{"formula": "lonsdaleite (C)", "sg": "P63/mmc", "case": "(0001) surface, 10.4 Å film, hydrogen-capped", "experiment": "bulk C (diamond): band gap 5.47 eV (near room temperature)", "xc": "HSE06@PBE", "calculated VBM–CBM gap [eV]": 3.12}
{"formula": "titanium aluminum carbide 312 MAX phase", "case": "P dopant on a C site, x_P = 25%", "xc": "PW91", "near-Fermi-level density of states (DOS, window half-width ≈ 0.4 eV) [states/eV per atom]": 0.488}
{"formula": "TaZrB2", "sg": "R-3m", "case": "(10-10) slab, 5.8 Å thick", "xc": "GGA-PBE", "near-Fermi-level density of states (DOS, window half-width ≈ 0.2 eV) [states/eV per atom]": 0.654}
{"formula": "Ru2NbTi", "sg": "P4/mmm", "case": "(110) slab, 4.3 Å thick", "xc": "GGA-PBEsol", "surface energy [J/m^2]": 2.41}
{"formula": "B1 niobium carbide", "case": "(001) slab, 6.7 Å thick", "xc": "GGA-PBE", "avg. NN distance rNN [Å]": 2.171, "height difference between the highest and lowest nuclei in the film [Å]": 4.625, "smallest interatomic separation [Å]": 2.092}
{"formula": "TaSiC2", "sg": "P3m1", "case": "(11-20) slab, 4.8 Å thick", "xc": "GGA-PBE", "surface energy [J/m^2]": 1.88}
{"formula": "corundum-type indium oxide", "case": "Zr dopant on an In site, 1 in every 12 substituted", "xc": "r2SCAN meta-GGA", "a-axis length [Å]": 5.534, "cell length c [Å]": 14.62, "mean distance between the dopant and its 6 nearest neighbours [Å]": 2.131, "ΔV_atom/V_atom [%]": 1.338}
{"formula": "2H-AlAuO2", "sg": "P63/mmc", "case": "(10-10) slab, 12.7 Å thick", "xc": "HSE06@PBE", "calculated minimum direct band gap [eV]": 2.120}
{"formula": "CdI2-type GeI2", "sg": "P-3m1", "case": "sheet, 1 layer", "xc": "rev-vdW-DF2", "remark": "doubtful", "hole effective mass mh* harmonically averaged over directions [mₑ]": 0.856}
{"formula": "Sn2ZrHfS4Se4", "sg": "P3m1", "case": "neutral O at an interstitial site, 36 atoms per supercell", "xc": "HSE06@PBE", "calculated widest band gap in the vicinity of the Fermi level [eV]": 1.237, "calculated HOMO-LUMO gap [eV]": 1.237}
{"formula": "lithium nickel oxide (LiNiO2)", "sg": "C2/m", "case": "(100) slab, 9.6 Å thick", "xc": "GGA-PBE", "avg. NN distance rNN [Å]": 1.916, "height difference between the highest and lowest nuclei in the film [Å]": 9.132, "smallest interatomic separation [Å]": 1.838}
{"formula": "ordered Si1.5Ge0.5C", "sg": "Imm2", "case": "(100) slab, 4.8 Å thick", "xc": "GGA-PBEsol", "avg. NN distance rNN [Å]": 1.942, "height difference between the highest and lowest nuclei in the film [Å]": 4.485, "smallest interatomic separation [Å]": 1.804}